First-principles data

amorphous InGaZnO4 of low density (5.53 g/cm³), O atom (bonded to 2 Ga and 1 Zn; 2.66 Å from the defect) at interstitial H (charge -1; as H on metal; nearest metals Ga at 1.7 Å, Zn at 1.8 Å, Zn at 2.1 Å, Zn at 3.3 Å and Ga at 3.7 Å) | HSE06 on r2SCAN geometries (remark: such values missed their lab check; a learned potential made the glass; usually not the lowest form at this charge; includes a lasting rearrangement of the glass) | ¹⁷O quadrupolar coupling constant C_Q: 6.04 MHz
wurtzite ZnO alloyed with Na and Al at 8.33% and 8.33% of the cation sites, respectively, stress-free, one quasi-random Zn40Na4Al4O48 cell, single domain | DFT (r2SCAN) (remark: not checked against measurements) | C11: 191 GPa | C12: 113 GPa | C13: 100 GPa | C33: 187 GPa | C44: 37 GPa